scandium trialuminide (Pm-3m), La impurity, rich limits set by the pure elements or spontaneous vacancies, ignoring other compounds; r²SCAN (remark: this method missed its lab check); equilibrium Ea for Al-vacancy-assisted diffusion from the ground-state site, Al-rich: 5.94 eV; activation energy for Al-vacancy-mediated diffusion at equilibrium under Sc-rich conditions, referenced to the most stable site: 2.66 eV